DFT results

Y5Pt2Sb in I4/mcm by r2SCAN (remark: metallic, and in good metals electrons carry most of the heat) -> B/G 2.80, longitudinal wave velocity 3.75 km s⁻¹, transverse elastic wave velocity vt 1.84 km s⁻¹, average sound velocity 2.07 km s⁻¹, characteristic Debye temperature Θ 209 K, κph,min 0.48 W/(m·K)
LiFePuO6 in P42nm by r2SCAN -> hull distance 91 meV/atom, cohesion energy 4.93 eV/atom, crystal density 6.49 g/cc, SOC-corrected formation energy -2.046 eV/atom
monoclinic AlGeHf₂ in P2₁/m by r2SCAN -> real part ε1 of the complex permittivity for 633 nm light 6.4, dielectric loss factor ε″ at 633 nm wavelength 18
BiInO3 in Pna21 by r2SCAN -> mean atoms-in-molecules (AIM) charge on Bi 1.91 e, mean atoms-in-molecules (AIM) charge on In 1.95 e, mean atoms-in-molecules (AIM) charge on O -1.29 e